Calculations on aluminum on the zirconium site neighboring fluorine on the oxygen site in HfZrO4 [Pc] (polar orthorhombic phase, Hf and Zr in alternate (001) planes, charge 0, on the O site with 2 Zr at 2.04 to 2.16 Å and 1 Hf at 2.13 Å, atom: F with 1 Al at 1.98 Å, 1 Hf at 2.39 Å, 1 Zr at 2.44 Å and 1 O at 2.54 Å, part of the defect) with r²SCAN ΔSCF (remark: such values missed their lab check, which had only other elements) yield a F 1s core-level shift with respect to F_O in the +1 charge state of -0.75 eV, an initial-state contribution to the F 1s core-level shift relative to substitutional F on the O site in charge state +1 of -0.78 eV and a final-state screening term in ΔEB(F 1s) relative to F_O(q = +1) of 0.03 eV. Calculations on the reaction H2* + O* → OH* + H* on Ru/Si-terminated CsCl-type RuSi(110) with harmonic transition-state theory on optB88-vdW//rev-vdW-DF2 (remark: the same calculation in rev-vdW-DF2 missed its lab check on barriers) yield a log10 of the forward rate coefficient in s⁻¹ per surface site at 200 °C, for unit coverages of the reactants of 5.0, a log10 of the forward rate coefficient in s⁻¹ per surface site at 300 °C, for unit coverages of the reactants of 6.3, a log10 of the forward rate coefficient in s⁻¹ per surface site at 400 °C, for unit coverages of the reactants of 7.3 and a log10 kb (s⁻¹ per site, unit coverages) at 300 °C of 4.3. With rev-vdW-DF2, we obtain for the band of the O-H stretch of hydrogen-bonded OH bonded to Si (the higher in wavenumber of 2 such; one mode per cell) at the reacting site after the step O-H* + Hf(MeCp)2Me(OMe) → O-Hf(MeCp)2(OMe)* + CH4 on α-cristobalite SiO2(101) with 4.9 single silanols per nm² (1.6 nm² cell) (remark: not checked against measurements; the product may have lower forms) a surface-normal component of the infrared intensity per cell of 320 km/mol. With r2SCAN, we obtain for a Zn atom (bonded to 4 O at 1.92 to 2.03 Å) in amorphous InGaZnO4 of low density (5.53 g/cm³) (defect-free, quenched sample 4) (remark: such values missed their lab check; a learned potential made the glass; the sign means little, as η is near 1) an electric quadrupole interaction constant C_Q(⁶⁷Zn) of -12.9 MHz and an asymmetry parameter of the nuclear quadrupole interaction of 0.92. With ωB97M-V without VV10//ωB97X-D3(BJ), we obtain for gaseous NHMe (name: methylaminyl radical) (remark: not checked against measurements) a static electronic polarizability (αxx + αyy + αzz)/3 of 3.61 Å3. With ωB97X-D3(BJ), we obtain for the TiCl4·CH3CH(CH3)OH adduct preceding gas-phase protolysis to Ti(CH3CH(CH3)O)Cl3 and HCl (multiplicity: singlet) a H-Cl internuclear distance for the bond formed in going from reactants to products of 2.58 Å and a Mayer bond index of the H-Cl bond that the reaction creates of 0.03. With r²SCAN+rVV10, we obtain for an initially uncovered monoclinic-phase ZrO2 (-111) facet following adsorption of 1.5 HBr per square nanometre (1.33 nm² supercell) a HOMO level of the slab relative to vacuum of -6.99 eV and a slab EC relative to the vacuum level of -3.06 eV. With HISS, we obtain for a-Ga-Zn-O (Ga:Zn = 1:5) containing an H_i defect (per-site values, averaged) (remark: a learned potential made the glass; not checked against measurements) a minimum one-hop energy barrier, proton to another O atom, q = +1 of 0.85 eV and a lowest barrier for a single H hop between metal atoms, charge state -1 of 0.90 eV. Calculations on an interstitial yttrium atom in Si (charge 0, spin 3/2, about Td symmetry, nucleus: Si with 4 Si at 2.35 Å, 9.73 Å from the atom with the most spin, mean of 12 alike) with r²SCAN on HSE06 geometries (remark: the ground state is unsure; probably depends on the cell's size) yield a site spin magnetisation (Voronoi-cell integration) of 0.004 electrons. With ωB97M-V/SMD//B3LYP-D4, we obtain for TS2 for Ge–Si cleavage in GeH2(SiH3)-SiH3 (SiGe cluster model) by HF + H3O⁺ in water (3 further explicit waters, etchant at 1 mol/L, its parts already together, direct path with no adduct; at this point: H transfer) a Wiberg bond order (WBO) of the germanium–silicon bond to the leaving group of 0.04, an intrinsic atomic orbital (IAO) charge on the Ge center of 0.69 e and a q_IAO(leaving Si) of -0.30 e. With r2SCAN, we obtain for platinum on the indium site in cubic In2O3 (+1 charge state, on the 6-fold coordinated In site (In–O = 2.18 Å)) (remark: such values missed their lab check) an O 1s core-electron binding energy shift ΔCEBE referenced to defect-free bulk (initial-state model, mean of 6 atoms at a distance of 2.0 Å from the defect centre) of 0.97 eV. With harmonic transition-state theory on optB88-vdW//rev-vdW-DF2, we obtain for the reaction CCH2CH2CCCHCHC* → CCHCH2CCCHCHC* + H* on Ru(0001) (remark: the same calculation in rev-vdW-DF2 missed its lab check on barriers) a base-10 logarithm of the forward reaction rate constant in s⁻¹ at 200 °C of 7.9, a base-10 logarithm of the forward reaction rate constant in s⁻¹ at 300 °C of 8.8, a base-10 logarithm of the forward reaction rate constant in s⁻¹ at 400 °C of 9.4 and a log10 kb (s⁻¹ per site, unit coverages) at 300 °C of 7.2. Calculations on V_Ge near the fully strained Si0.75Ge0.25/Si(001) heterointerface (2.1 Å from the interface 1 plane, in Si0.75Ge0.25, coordinated to 4 Si) with HSE06 (remark: one site in one model) yield a net spin moment, q = 0 of 0.00 μ_B and a d(Si–Si), shortest across the vacancy in the 0 charge state of 2.97 Å. With TASK, we obtain for interstitial-type H defect near the boundary of non-crystalline ZrO2 on non-crystalline Al2O3 (depth of 1.7 Å in amorphous Al2O3 from interface 1, 1 O neighbor(s) in charge state +1, 1 Al neighbor(s) in charge state -1) (remark: one site in one model; a metastable level in HSE06; the H stays a proton, with its electrons on the stack's own atoms; the same calculation in HSE06 missed its lab check) an Et − Ev (+1/0), a-ZrO2 of 4.29 eV and an Et − Ev (0/-1), a-ZrO2 of 2.65 eV. Calculations on marcasite-type CuSe2 (relaxed using the r2SCAN functional, c the shortest axis and b the longest) with PBEsol + Boltzmann transport with a constant mean free path (remark: not checked against measurements) yield an orbital contribution to the transverse MR ratio (3-axis avg., B·λ = 100 T·nm) of 0.36 %, an orbital contribution to the transverse MR ratio (3-axis avg., B·λ = 1000 T·nm) of 13 %, an ordinary (orbital) longitudinal magnetoresistance averaged over three axes at a field–mean-free-path product of 100 T nm of 0.23 % and an ordinary (orbital) longitudinal magnetoresistance averaged over three axes at a field–mean-free-path product of 1000 T nm of 7.6 %. Calculations on C at the coincidence interface of Cu(111) with β-Si3N4(0001) (one solute atom per 0.50 nm², matched at 9:1 surface cells, rotated by 0°, Si3N4 strained by -0.3% and -0.3%) with r2SCAN (remark: this method missed its lab check; an idealized interface, with no sites tried inside the Si3N4; the conductor would break within itself first; the fracture surfaces are metastable) yield a change in ideal work of separation per segregant atom, Rice-Wang thermodynamic model, segregant on the Cu fracture surface (negative if embrittling) of 0.51 eV and a change in work of separation per unit area (solute on the Cu fracture surface) of 0.16 J/m^2. Calculations on tantalum on the tin site neighboring zinc on the tin site in tetragonal rutile SnO2 (charge -1, atom: O with 1 Ta at 1.88 Å, 1 Sn at 2.04 Å and 1 Zn at 2.30 Å, 1.9 Å from the defect) with r2SCAN yield an O Bader charge q (ground state) of -1.21 e and an O Bader charge variation ΔQ with respect to the perfect lattice of 0.08 e. Calculations on an adlayer of atomic I on Hf/N-terminated HfN(100) (1.03 nm² cell) with RPBE//rev-vdW-DF2 (remark: not checked against measurements; lies above a mixture of thinner and denser layers in rev-vdW-DF2; the program warned about an electronic state) yield a mean energy of formation per adsorbate from I2(g) at 6.8 per nm² of -1.53 eV. Calculations on Pd lattice-matched in-plane to an Ag(110) substrate (3 atomic layers) with r²SCAN+rVV10 yield a Φ of 4.82 eV, a shortest distance between the first layer and substrate Ag atoms of 2.77 Å, a first-layer Bader charge per atom of -0.08 e, a top-layer spin magnetic moment per atom (Hirshfeld, absolute value) of 0.38 μ_B and a d-band center (εd) of the topmost layer relative to EF of -1.65 eV. Calculations on Ca-substituted polar orthorhombic HfO2 with Ca on 3.12% of cation sites and 1.56% of the O sites vacant to compensate it ((001) film, εxx = εyy = -1%, single SQS cell (Hf31CaO63), lowest unconstrained switching pathway found, 32 f.u. switched) with LDA (remark: not checked against measurements; the path passes a structure below both polar states) yield a polarisation switching barrier of 33.3 meV per formula unit. Calculations on the reaction Rh(acac)(cod)* + O* → Rh(cyclo[CH2CH2CHCHCH2CHCHCH])(acac)* + OH* on Rh(111) (acac: acetylacetonate, cod: 1,5-cyclooctadiene) with harmonic transition-state theory on rev-vdW-DF2 (remark: this method missed its lab check on barriers) yield a log10 of the forward rate coefficient in s⁻¹ per surface site at 200 °C, for unit coverages of the reactants of -2.5, a log10 of the forward rate coefficient in s⁻¹ per surface site at 300 °C, for unit coverages of the reactants of 0.3, a log10 of the forward rate coefficient in s⁻¹ per surface site at 400 °C, for unit coverages of the reactants of 2.2 and a log10 kb (s⁻¹ per site, unit coverages) at 300 °C of -0.7. With RPBE//PBE0-D3(BJ), we obtain for the gas-phase reaction Al(CH3CH(CH2)CH3)2(hfac) → Al(CH3CH(CH2)CH3)(CH3CHCH2)(hfac) + CH3 (hfac: hexafluoroacetylacetonate) (remark: not checked against measurements) a reaction enthalpy at 298 K of 228.9 kJ mol⁻¹. Calculations on the reaction MoF2* → MoF* + F* on Si-terminated hexagonal MoSi2(10-11) with harmonic transition-state theory on r²SCAN+rVV10//rev-vdW-DF2 (remark: the same calculation in rev-vdW-DF2 missed its lab check on barriers; the saddle has no imaginary mode on a rigid slab; the surface itself rearranges; the saddle is mainly another motion than the bond's breaking) yield a base-10 logarithm of the forward reaction rate constant in s⁻¹ at 200 °C of 6.8, a base-10 logarithm of the forward reaction rate constant in s⁻¹ at 300 °C of 7.9, a base-10 logarithm of the forward reaction rate constant in s⁻¹ at 400 °C of 8.6 and a log10 kb (s⁻¹ per site, unit coverages) at 300 °C of 2.1. Calculations on fluorite-type NbH2 [Fm-3m] with r2SCAN yield a unit-cell edge length a of 4.547 Å. In experiments on it, a = 4.563 Å (fluorite type). With r2SCAN, we obtain for Ni migration by the interstitial mechanism in TiAlN2 [I41/amd] (an ordered alloy) a QB(Ni, TS) from Bader charge analysis of -0.10 e, a magnetic moment of Ni at the transition state of 0.0 μ_B, a defect relaxation volume in the saddle-point configuration of 18.4 Å3, a shortest Ni–N separation in the transition-state geometry of 1.74 Å, a shortest Ni–Al separation in the transition-state geometry of 2.00 Å and a shortest Ni–Ti separation in the transition-state geometry of 2.02 Å. With PBE0-D3(BJ)/SMD//B3LYP-D4 with no outer waters, we obtain for the aqueous conversion of [Si(C2O4)(OH)4]²⁻ (octahedral, singlet, ligand bound by 2 carboxyl O) to [SiO(C2O4)(OH)2]²⁻ (tetrahedral, singlet, ligand bound by 1 carboxyl O) (balanced by liquid water; ligand, in any protonation state: oxalate) (remark: not checked against measurements) a Gibbs energy change under standard-state conditions at 25 °C of 3.8 kJ mol⁻¹. Calculations on solid In2(C5H9O2)2(Et)4 (C5H9O2 has SMILES [O-]CC1CCCO1) (molecular crystal, space group P21/c, 4 formula units per primitive cell, hypothetical packing copied from the Al analogue) with rev-vdW-DF2 yield a mean bond length ⟨d(In–O)⟩ of 2.342 Å, a mean bond length ⟨d(In–C)⟩ of 2.186 Å, a shortest non-bonded C...H distance between molecules of 2.69 Å, a closest intermolecular H···H contact of 2.19 Å, a closest intermolecular C···C contact of 3.59 Å and a shortest non-bonded In...C distance between molecules of 4.27 Å. Calculations on the etch step *ReF + *F → ReF2(g) (the Re is an adatom, and takes F from the terrace) on Re(0001) with 3.8 F/nm² on the terrace (1.05 nm² supercell) with r²SCAN+rVV10 (remark: the open-shell product is less sure) yield a ZPE correction to the reaction energy toward the non-interacting products of -0.03 eV. With r²SCAN+rVV10 on rev-vdW-DF2 geometries, we obtain for an ordered monolayer of the alcohol C8H18O (R-OH → RO* + H*, R = octyl, H* on a surface anion) on clean (0001) facet of α-phase Al2O3 (remark: this kind of calculation missed its lab check; at one density or more, protons moved, so the layer isn't quite the equation's product; at one density or more, a surface atom has sunk, which raises the work function, and another form may be as low) an energetically most favorable coverage on a per-molecule basis (out of 2.56, 3.41 and 5.11) of 3.41 molecules/nm². With rev-vdW-DF2, we obtain for IrHF5(ads) on IrAl(110) with Al/Ir termination (remark: this method missed its lab check; some starts fell apart, so it may be short-lived) a formation energy relative to Ir(s), HF(g) and H2(g) of 0.70 eV. Calculations on an ordered alloy with Al on 1 of 4 Ga sites in GaN [P63mc] (wurtzite structure, neutral Ga3AlN4 cell of symmetry P3m1, Al fills whole (0001) planes, in tension along [0001], other stresses relaxed) with r2SCAN yield a transverse strain ε⊥ orthogonal to [2-1-10] and the load under an applied tensile strain of 14% of -1.3 %, a transverse strain ε⊥ orthogonal to [2-1-10] and the load under an applied tensile strain of 14.5% of -1.2 %, a transverse strain ε⊥ orthogonal to [2-1-10] and the load under an applied tensile strain of 15% of -1.2 %, a transverse strain ε⊥ orthogonal to [2-1-10] and the load under an applied tensile strain of 15.6% of -1.2 %, a transverse strain ε⊥ orthogonal to [2-1-10] and the load under an applied tensile strain of 16.2% of -1.1 % and a transverse strain ε⊥ orthogonal to [2-1-10] and the load under an applied tensile strain of 17.5% of -0.9 %. Calculations on one impact of a neutral 25 eV Ar atom on Mo(110), with half a layer of O in threefold hollows (2×1) (projectile launched perpendicular to the surface, aimed to miss oxygen at height 1.1 Å by 0.72 Å and molybdenum at depth 0.1 Å by 0.97 Å, 0 K substrate, negative depths lie above the highest host atom) with r²SCAN molecular dynamics (remark: one trajectory, not a mean) yield a projectile kinetic energy at 46.3 fs of 2.99 eV, a projectile kinetic energy at 60.9 fs of 4.26 eV, a projectile kinetic energy at 74.8 fs of 4.53 eV, a projectile kinetic energy at 88.6 fs of 4.58 eV and a projectile kinetic energy at 102.4 fs of 4.58 eV.